Computed values

compound	case	theory	substitutional energy [eV]
TiHf2Se2Te4	Br-on-Te substitution (BrTe) (next to 3 Hf) in a sheet, substituted fraction x = 1/12	PBEsol	-1.07